ZnTi2N in #194, W at the Ti position, 1 in every 16 substituted; DFT-HSE06; substitution energy E_sub 2.2 eV
InCd2NaS4 in #121; r2SCAN+SOC (remark: doubtful: it includes the strain energy of another functional's geometry); formation enthalpy -0.9 eV/atom
BaFeAl3 in Pm-3m, Mn substituting for Fe, 1 in 7; r2SCAN+rVV10 (remark: doubtful: it includes the strain energy of another functional's geometry); substitution energy E_sub 0.1 eV
La2Ru3Ni in R-3m, Sr substituting for La, 1 in 8; BEEF-vdW; density of electronic states g(E) within roughly 0.4 eV on either side of the Fermi level 0.968 states/eV per atom
HfZrAg2, (110) film, about 7 Å thick; DFT-r2SCAN; density of electronic states g(E) within roughly 0.2 eV on either side of the Fermi level 0.811 states/eV per atom
NiNbHfSi2 in #12, neutral Hf vacancy, cell size N_atoms = 30; DFT-HSE06; density of electronic states g(E) within roughly 0.4 eV on either side of the Fermi level 0.355 states/eV per atom
SrMg2CrN4 in Pmn21; r2SCAN+rVV10; average volume per atom 14 A^3/atom
Au3Ba2Ge in #25; DFT-r2SCAN; formation enthalpy -0.7 eV/atom
La3Co in Pnma; DFT-r2SCAN; average volume per atom 30 A^3/atom
Sc4RhPt2Pd in R-3m, Ni substituting for Pt, 1 in 8; DFT-r2SCAN; lattice constant a 4.609 Å; c 22.59 Å; average bond length at the dopant site (8 nearest neighbors) 2.791 Å; ΔV_atom/V_atom -0.660 %
CaBaLi2P2(11-20) slab in #164, 8.8 Å thick film; DFT-r2SCAN; ionisation energy 3.3 eV
BiSrO3 in #15, Te at the Bi position (site 2 of 2), 1 in every 8 substituted; DFT-r2SCAN (remark: doubtful); substitution energy E_sub -0.9 eV
SrGe2O5 in #15, Rb at the Sr position, 1 in every 4 substituted; GW (G0W0 from r2SCAN); calculated largest energy gap near the Fermi level 2.513 eV; calculated HOMO-LUMO gap 1.927 eV
PtRh2(100) slab in #139, 4.1 Å thick film; mBEEF; calculated VBM–CBM gap 0.0 eV
Sn3SiGe4 in #38, neutral antisite Ge on the Sn sublattice (next to 2 Ge and 2 Sn), 32 atoms per supercell, pure elements as reference; MACE-MPA-0 (machine-learned potential); formation energy -0.2 eV
In2Au in #225, Sb at the In position, 1 in every 16 substituted; DFT-r2SCAN; density of electronic states g(E) within roughly 0.4 eV on either side of the Fermi level 0.323 states/eV per atom
PdCs2H2(001) slab in #58, 10.8 Å thick film; DFT-PBEsol; EA 1.2 eV
ZnMgSe2 in #6; DFT-PBEsol; hole effective mass (harmonic mean over directions) 0.366 m_e
ZnPd2LaMg(100) slab in #119, 6.0 Å thick film; DFT-HSE06; calculated VBM–CBM gap 0.0 eV
InSn2SbTe5 in #4; optPBE-vdW (remark: doubtful: it includes the strain energy of another functional's geometry); formation enthalpy -0.2 eV/atom
AlZrHf in #194; rev-vdW-DF2; compression modulus 109 GPa
VCo3Ni4 in I4/mmm, (100) surface, 8.6 Å film; DFT-r2SCAN (remark: doubtful); magnetic moment 0.8 μB per atom
Ti6CrGa5 in Immm, (001) surface, 12.0 Å film; DFT-HSE06; calculated VBM–CBM gap 0.0 eV
BaAg2GeS4 in I222, (001) surface, 4.0 Å film; HLE17; EA 4.2 eV
Ni2RhTa in #38, neutral Ni vacancy (site 1 of 3), 32 atoms per supercell, pure elements as reference; DFT-PBEsol; formation energy 2.2 eV
SnPd2Te3Se3 in #8, neutral antisite Pd on the Se sublattice (next to 3 Pd), 27 atoms per supercell, pure elements as reference; DFT-HSE06 (remark: doubtful: it includes the strain energy of another functional's geometry); formation energy -0.7 eV
AgAuZr2(100) slab in #139, 4.2 Å thick film; DFT-r2SCAN; mean nearest-neighbour (NN) spacing 2.804 Å; film thickness (nucleus to nucleus) 2.403 Å; smallest interatomic separation 2.795 Å
ScAcO3 in #167, neutral O vacancy, cell size N_atoms = 40; r2SCAN+D3(BJ)-ATM; calculated largest energy gap near the Fermi level 2.744 eV; calculated HOMO-LUMO gap 1.387 eV
TlO4Br in Pnma, (001) surface, 7.6 Å film; DFT-HSE06; EA 3.6 eV
GaIn2Sc5N8 in #8, neutral N vacancy (site 6 of 8), cell size N_atoms = 32; DFT-PBEsol; calculated largest energy gap near the Fermi level 0.674 eV; calculated HOMO-LUMO gap 0.000 eV
Au2CaBaSb2 in #164, neutral Ca vacancy, 24 atoms per supercell, pure elements as reference; PET-MAD-S 1.6 (machine-learned potential); formation energy 3.6 eV
SnTiSr2O6 in #225; SevenNet-l3i5 (machine-learned potential); maximum zone-centre vibrational frequency of the computational cell 802.0 cm⁻¹